Formula; Functional; Remark; Result
CH3C(C)CH2* dissociation to CH3C(C)CH* + H* at the (110) surface of molybdenum; harmonic transition-state theory on r2SCAN+rVV10//rev-vdW-DF2; the same calculation in rev-vdW-DF2 missed its lab check on barriers; "log10 of the forward rate constant in s⁻¹ (200 °C) 9.8; log10 of the forward rate constant in s⁻¹ (300 °C) 10.5; log10 of the forward rate constant in s⁻¹ (400 °C) 11.0; log10 of the backward rate constant in s⁻¹ (300 °C, per site at unit coverages) 3.5"
surface decomposition of WOI4* to WI4* + O* on the Si termination of tetragonal-phase WSi2(112); harmonic transition-state theory on optB88-vdW//rev-vdW-DF2; "the same calculation in rev-vdW-DF2 missed its lab check on barriers; the surface itself rearranges; only an estimate, as no saddle converged"; "log10 of the forward rate constant in s⁻¹ (200 °C) 4.5; log10 of the forward rate constant in s⁻¹ (300 °C) 5.9; log10 of the forward rate constant in s⁻¹ (400 °C) 6.9; log10 of the backward rate constant in s⁻¹ (300 °C, per site at unit coverages) 4.1; log10 of the reaction probability per collision from the gas (300 °C) 0.0"
Ir(CF3C(O)CC(CF3)O)(CO)2(a) → Ir(CO)2(a) + CF3C(O)CC(CF3)O(a) on iridium (111); harmonic transition-state theory on optB88-vdW//rev-vdW-DF2; "the same calculation in rev-vdW-DF2 missed its lab check on barriers; the barrier may be far too high, as the path may not begin at the reactant's lowest pose"; "log10 of the forward rate constant in s⁻¹ (200 °C) 8.5; log10 of the forward rate constant in s⁻¹ (300 °C) 9.4; log10 of the forward rate constant in s⁻¹ (400 °C) 10.0; log10 of the backward rate constant in s⁻¹ (300 °C, per site at unit coverages) 8.5"
surface decomposition of CH3CH* to CH3C* + H* on the Si termination of tetragonal-phase MoSi2(112); harmonic transition-state theory on rev-vdW-DF2; this method missed its lab check on barriers; "log10 of the forward rate constant in s⁻¹ (200 °C) 6.4; log10 of the forward rate constant in s⁻¹ (300 °C) 7.6; log10 of the forward rate constant in s⁻¹ (400 °C) 8.4; log10 of the backward rate constant in s⁻¹ (300 °C, per site at unit coverages) 4.2"
reaction CH2CHCCH2O* + O* → CHCHCCH2O* + OH* on the Ru(10-15) surface; harmonic transition-state theory on r2SCAN+rVV10//rev-vdW-DF2; the same calculation in rev-vdW-DF2 missed its lab check on barriers; "log10 of the forward rate constant in s⁻¹ (200 °C, per site at unit coverages) -1.6; log10 of the forward rate constant in s⁻¹ (300 °C, per site at unit coverages) 0.9; log10 of the forward rate constant in s⁻¹ (400 °C, per site at unit coverages) 2.7; log10 of the backward rate constant in s⁻¹ (300 °C, per site at unit coverages) 0.6"
CH3CHOH* dissociation to CH2CHOH* + H* at the (111) surface of copper; harmonic transition-state theory on RPBE//rev-vdW-DF2; -; "log10 of the forward rate constant in s⁻¹ (200 °C) 8.6; log10 of the forward rate constant in s⁻¹ (300 °C) 9.6; log10 of the forward rate constant in s⁻¹ (400 °C) 10.3; log10 of the backward rate constant in s⁻¹ (300 °C, per site at unit coverages) 7.9"
H–O bond cleavage in adsorbed OH, leaving H* and O*, on CoSi2(111) with Si termination; harmonic transition-state theory on RPBE//rev-vdW-DF2; -; "log10 of the forward rate constant in s⁻¹ (200 °C) 2.3; log10 of the forward rate constant in s⁻¹ (300 °C) 4.0; log10 of the forward rate constant in s⁻¹ (400 °C) 5.2; log10 of the backward rate constant in s⁻¹ (300 °C, per site at unit coverages) 6.9"
reaction CH3OH* → CH3* + OH* on Al-terminated γ-TiAl(110); harmonic transition-state theory on optB88-vdW//rev-vdW-DF2; "the same calculation in rev-vdW-DF2 missed its lab check on barriers; the program warned about an electronic state"; "log10 of the forward rate constant in s⁻¹ (200 °C) 3.9; log10 of the forward rate constant in s⁻¹ (300 °C) 5.6; log10 of the forward rate constant in s⁻¹ (400 °C) 6.9; log10 of the backward rate constant in s⁻¹ (300 °C, per site at unit coverages) -6.4; log10 of the reaction probability per collision from the gas (300 °C) -4.3"
reaction SiH4* + Cl* → SiH3* + HCl* on Ni-terminated δ-Ni2Si(100) (axes b < a < c); harmonic transition-state theory on r2SCAN+rVV10//rev-vdW-DF2; the same calculation in rev-vdW-DF2 missed its lab check on barriers; "log10 of the forward rate constant in s⁻¹ (200 °C, per site at unit coverages) 1.3; log10 of the forward rate constant in s⁻¹ (300 °C, per site at unit coverages) 3.3; log10 of the forward rate constant in s⁻¹ (400 °C, per site at unit coverages) 4.8; log10 of the backward rate constant in s⁻¹ (300 °C, per site at unit coverages) 8.1"
CH3I(a) → CH3(a) + I(a) on the Al-terminated (001) face of θ-CuAl2; harmonic transition-state theory on RPBE//rev-vdW-DF2; -; "log10 of the forward rate constant in s⁻¹ (200 °C) 4.9; log10 of the forward rate constant in s⁻¹ (300 °C) 6.1; log10 of the forward rate constant in s⁻¹ (400 °C) 7.0; log10 of the backward rate constant in s⁻¹ (300 °C, per site at unit coverages) -7.6; log10 of the reaction probability per collision from the gas (300 °C) -8.1"
surface dissociation step CH3* + * → CH2* + H* on Al/Rh-terminated RhAl(110); harmonic transition-state theory on optB88-vdW//rev-vdW-DF2; the same calculation in rev-vdW-DF2 missed its lab check on barriers; "log10 of the forward rate constant in s⁻¹ (200 °C) 6.4; log10 of the forward rate constant in s⁻¹ (300 °C) 7.5; log10 of the forward rate constant in s⁻¹ (400 °C) 8.4; log10 of the backward rate constant in s⁻¹ (300 °C, per site at unit coverages) 9.5"
the reaction cyclo[CH(SiH2)CHCHCHCH]* → cyclo[CH(SiH)CHCHCHCH]* + H* on Si-terminated TiSi(210) (axes b < c < a); harmonic transition-state theory on RPBE//rev-vdW-DF2; -; "log10 of the forward rate constant in s⁻¹ (200 °C) 10.9; log10 of the forward rate constant in s⁻¹ (300 °C) 11.3; log10 of the forward rate constant in s⁻¹ (400 °C) 11.7; log10 of the backward rate constant in s⁻¹ (300 °C, per site at unit coverages) 12.0"